Simulation summary

At the r2SCAN level, Ba3PtIn3 in C2/m, no. 12 shows an avg. Bader vol. (Ba) of 32.1 Å^3, an avg. Bader vol. (Pt) of 32.1 Å^3 and an avg. Bader vol. (In) of 39.0 Å^3.
According to r2SCAN, SrNiSn2 in R-3m, no. 166 has an avg. Bader vol. (Sr) of 21.1 Å^3, an avg. Bader vol. (Ni) of 18.2 Å^3 and an avg. Bader vol. (Sn) of 30.6 Å^3.
At the r2SCAN level, Pd8Si2Se in C2/m shows an avg. Bader vol. (Pd) of 16.0 Å^3, an avg. Bader vol. (Si) of 9.6 Å^3 and an avg. Bader vol. (Se) of 17.6 Å^3.
At the r2SCAN level, Ba2SiS8O28 in P21/c shows an avg. Bader vol. (Ba) of 24.3 Å^3, an avg. Bader vol. (Si) of 2.5 Å^3, an avg. Bader vol. (S) of 3.8 Å^3 and an avg. Bader vol. (O) of 16.5 Å^3.
According to r2SCAN, Ti2NbC in R-3m has an avg. Bader vol. (Ti) of 10.2 Å^3, an avg. Bader vol. (Nb) of 24.5 Å^3 and an avg. Bader vol. (C) of 12.6 Å^3.
According to r2SCAN+rVV10, NbOBr2Cl in C2, no. 5 has an avg. Bader vol. (Nb) of 11.0 Å^3, an avg. Bader vol. (O) of 14.8 Å^3, an avg. Bader vol. (Br) of 34.1 Å^3 and an avg. Bader vol. (Cl) of 30.6 Å^3.
At the r2SCAN level, ScHfIn6 in P4/mmm, no. 123 shows an avg. Bader vol. (Sc) of 13.2 Å^3, an avg. Bader vol. (Hf) of 18.4 Å^3 and an avg. Bader vol. (In) of 24.6 Å^3.
According to r2SCAN, Y3Ge6N11 in P4bm has an avg. Bader vol. (Y) of 14.3 Å^3, an avg. Bader vol. (Ge) of 8.7 Å^3 and an avg. Bader vol. (N) of 15.8 Å^3.
According to r2SCAN, Rb2YZn3F12 in R-3m has an avg. Bader vol. (Rb) of 30.5 Å^3, an avg. Bader vol. (Y) of 12.5 Å^3, an avg. Bader vol. (Zn) of 7.8 Å^3 and an avg. Bader vol. (F) of 15.7 Å^3.
According to r2SCAN+rVV10, Ac4IrBr5 in Immm has an avg. Bader vol. (Ac) of 28.8 Å^3, an avg. Bader vol. (Ir) of 38.5 Å^3 and an avg. Bader vol. (Br) of 38.3 Å^3.
At the r2SCAN+rVV10 level, NaBaGaSe3 in Pnma, no. 62 shows an avg. Bader vol. (Na) of 10.1 Å^3, an avg. Bader vol. (Ba) of 27.7 Å^3, an avg. Bader vol. (Ga) of 14.3 Å^3 and an avg. Bader vol. (Se) of 38.5 Å^3.
At the r2SCAN level, Cr2MnPt9 in P4/mmm, no. 123 shows an avg. Bader vol. (Cr) of 9.4 Å^3, an avg. Bader vol. (Mn) of 9.6 Å^3 and an avg. Bader vol. (Pt) of 16.7 Å^3.
According to r2SCAN, Gadox (Gd2O2S) has an avg. Bader vol. (Gd) of 15.2 Å^3, an avg. Bader vol. (O) of 14.2 Å^3 and an avg. Bader vol. (S) of 26.9 Å^3.
At the r2SCAN+rVV10 level, Ba3As14 in P2_1/c, no. 14 shows an avg. Bader vol. (Ba) of 28.5 Å^3 and an avg. Bader vol. (As) of 27.7 Å^3.
At the r2SCAN level, B2 FeRh shows an avg. Bader vol. (Fe) of 10.3 Å^3 and an avg. Bader vol. (Rh) of 16.5 Å^3.
According to r2SCAN+U, CsTl2NpCl6 in P2_1/c, no. 14 has an avg. Bader vol. (Cs) of 40.0 Å^3, an avg. Bader vol. (Tl) of 34.0 Å^3, an avg. Bader vol. (Np) of 21.2 Å^3 and an avg. Bader vol. (Cl) of 35.6 Å^3.
According to r2SCAN, Sc5TiAl3 in P6_3/mcm, no. 193 has an avg. Bader vol. (Sc) of 13.5 Å^3, an avg. Bader vol. (Ti) of 18.0 Å^3 and an avg. Bader vol. (Al) of 33.3 Å^3.
According to r2SCAN, AgIn2Ga9 in P4/mmm has an avg. Bader vol. (Ag) of 18.3 Å^3, an avg. Bader vol. (In) of 24.1 Å^3 and an avg. Bader vol. (Ga) of 18.9 Å^3.
At the r2SCAN+rVV10 level, K3BeCl5 in I4/mcm, no. 140 shows an avg. Bader vol. (K) of 20.6 Å^3, an avg. Bader vol. (Be) of 1.8 Å^3 and an avg. Bader vol. (Cl) of 32.6 Å^3.
At the r2SCAN+rVV10 level, Cs2HgUCl6 in P21/m shows an avg. Bader vol. (Cs) of 38.7 Å^3, an avg. Bader vol. (Hg) of 43.8 Å^3, an avg. Bader vol. (U) of 18.7 Å^3 and an avg. Bader vol. (Cl) of 33.0 Å^3.
According to r2SCAN+rVV10, CsLiSrI4 in P2_1/m, no. 11 has an avg. Bader vol. (Cs) of 41.4 Å^3, an avg. Bader vol. (Li) of 3.8 Å^3, an avg. Bader vol. (Sr) of 21.3 Å^3 and an avg. Bader vol. (I) of 55.1 Å^3.
At the r2SCAN level, Lu5In3O in I4/mcm, no. 140 shows an avg. Bader vol. (Lu) of 17.7 Å^3, an avg. Bader vol. (In) of 38.1 Å^3 and an avg. Bader vol. (O) of 13.5 Å^3.
According to r2SCAN+rVV10, Al2Te3 in Cc, no. 9 has an avg. Bader vol. (Al) of 8.6 Å^3 and an avg. Bader vol. (Te) of 47.4 Å^3.
At the r2SCAN+rVV10 level, UHIBr in R3m, no. 160 shows an avg. Bader vol. (U) of 20.9 Å^3, an avg. Bader vol. (H) of 7.7 Å^3, an avg. Bader vol. (I) of 41.1 Å^3 and an avg. Bader vol. (Br) of 34.7 Å^3.
According to r2SCAN, Ba4Ca3Mg in P4/mmm, no. 123 has an avg. Bader vol. (Ba) of 43.3 Å^3, an avg. Bader vol. (Ca) of 62.5 Å^3 and an avg. Bader vol. (Mg) of 51.5 Å^3.
At the r2SCAN level, Ca2YIn in P4mm, no. 99 shows an avg. Bader vol. (Ca) of 21.3 Å^3, an avg. Bader vol. (Y) of 43.1 Å^3 and an avg. Bader vol. (In) of 50.0 Å^3.
According to r2SCAN+rVV10, BiS2 in C2/m, no. 12 has an avg. Bader vol. (Bi) of 22.2 Å^3 and an avg. Bader vol. (S) of 28.8 Å^3.
At the r2SCAN+rVV10 level, chalcopyrite LiInTe2 in I-42d shows an avg. Bader vol. (Li) of 4.0 Å^3, an avg. Bader vol. (In) of 24.5 Å^3 and an avg. Bader vol. (Te) of 51.1 Å^3.
At the r2SCAN level, Rh5Ir7 in C2/m shows an avg. Bader vol. (Rh) of 13.1 Å^3 and an avg. Bader vol. (Ir) of 14.6 Å^3.
According to r2SCAN, LaMg9Pd2 in I41/amd has an avg. Bader vol. (La) of 30.0 Å^3, an avg. Bader vol. (Mg) of 12.4 Å^3 and an avg. Bader vol. (Pd) of 56.7 Å^3.
At the r2SCAN+rVV10 level, C26H32Cl2N4NiO2 in P-1, no. 2 shows an avg. Bader vol. (N) of 13.2 Å^3, an avg. Bader vol. (H) of 5.1 Å^3, an avg. Bader vol. (Ni) of 9.6 Å^3, an avg. Bader vol. (C) of 10.2 Å^3, an avg. Bader vol. (O) of 16.0 Å^3 and an avg. Bader vol. (Cl) of 33.6 Å^3.
According to r2SCAN, Pd2AuTe3 in P-3m1, no. 164 has an avg. Bader vol. (Pd) of 18.5 Å^3, an avg. Bader vol. (Au) of 24.1 Å^3 and an avg. Bader vol. (Te) of 26.9 Å^3.